* a shorted capacitor of tetragonal (P4mm) BaTiO3 (001) between Al(001) electrodes, 17 cation planes thick, ending in BaO, fcc Al strained to fit the film, started as one domain, polarity named as it started, planes counted from the interface that the polarization points away from: r2SCAN+rVV10 (remark: not checked against measurements; the film split into two opposed domains, so its polarization and field are only means; an electrode reconstructed) polar cation–anion offset (out of plane, cation plane no. 7) 0.09 Å, polar cation–anion offset (out of plane, cation plane no. 8) 0.08 Å, polar cation–anion offset (out of plane, cation plane no. 9) 0.04 Å, polar cation–anion offset (out of plane, cation plane no. 10) 0.01 Å, polar cation–anion offset (out of plane, cation plane no. 11) -0.03 Å, polar cation–anion offset (out of plane, cation plane no. 12) -0.08 Å
* short-circuited Pt(111)/wurtzite Al0.67Sc0.33N(0001)/Pt(111) capacitor, 8 cation planes thick, ordered alloy with zigzag chains of the rarer cation, fcc Pt strained to fit the film, abrupt single-domain model, with Al in place of the metal of the electrode's first plane at its top interface, polarized away from the top interface, planes counted from the interface that the polarization points away from: r2SCAN+rVV10 (remark: not checked against measurements; an electrode reconstructed) polar cation–anion offset (out of plane, cation plane no. 7) 0.51 Å, polar cation–anion offset (out of plane, cation plane no. 8) 0.56 Å
* FE KNbO3 (tetragonal, P4mm, (001) orientation) between the Co-terminated faces of two CoAl(001) electrodes shorted together, 16 cation planes thick, ending in NbO2 below and KO above, CsCl-type CoAl strained to fit the film, abrupt single-domain model, polarized toward the top interface, reached by spontaneous reversal from the opposite polarity, planes counted from the interface that the polarization points away from: r2SCAN+rVV10 (remark: not checked against measurements) polar cation–anion offset (out of plane, cation plane no. 7) 0.13 Å, polar cation–anion offset (out of plane, cation plane no. 8) 0.08 Å, polar cation–anion offset (out of plane, cation plane no. 9) 0.13 Å, polar cation–anion offset (out of plane, cation plane no. 10) 0.08 Å, polar cation–anion offset (out of plane, cation plane no. 11) 0.13 Å, polar cation–anion offset (out of plane, cation plane no. 12) 0.08 Å
* T-phase (P4mm) PbTiO3 (001) layer between two grounded Ir (001) contacts, 16 cation-plane slab terminated by TiO2 at the bottom and PbO at the top, Ir electrodes (fcc) strained in-plane to the film, abrupt interfaces, single domain, P up (away from the bottom interface), planes counted starting at the interface P points away from: r2SCAN+rVV10 (remark: not checked against measurements) polar cation–anion offset (out of plane, cation plane no. 7) 0.36 Å, polar cation–anion offset (out of plane, cation plane no. 8) 0.51 Å, polar cation–anion offset (out of plane, cation plane no. 9) 0.36 Å, polar cation–anion offset (out of plane, cation plane no. 10) 0.51 Å, polar cation–anion offset (out of plane, cation plane no. 11) 0.36 Å, polar cation–anion offset (out of plane, cation plane no. 12) 0.51 Å
* HfN/ZnO/HfN stack in short circuit ((0001)-oriented wurtzite film, N-terminated (111) electrodes), thickness: 8 cation planes, electrodes: HfN (B1) strained to the film, model: abrupt single-domain, plane numbering: along P: r2SCAN+rVV10 (remark: not checked against measurements; an electrode reconstructed) polar cation–anion offset (out of plane, cation plane no. 7) 0.63 Å, polar cation–anion offset (out of plane, cation plane no. 8) 0.66 Å
* short-circuited Al(111)/wurtzite Al0.67Sc0.33N(0001)/Al(111) capacitor, 8 cation planes thick, ordered alloy with zigzag chains of the rarer cation, fcc Al strained to fit the film, abrupt single-domain model, polarized from bottom to top, with one N moved from the film's outermost layer into the electrode at the top interface, one per 55 Å², neutral cell, planes counted from the interface that the polarization points away from: r2SCAN+rVV10 (remark: not checked against measurements; an electrode reconstructed) polar cation–anion offset (out of plane, cation plane no. 7) 0.49 Å, polar cation–anion offset (out of plane, cation plane no. 8) 0.58 Å